{"compound": "BaGa2Ge2", "space_group": "I4/mmm", "method": "PBE", "volume [Å³ per atom]": 24.1}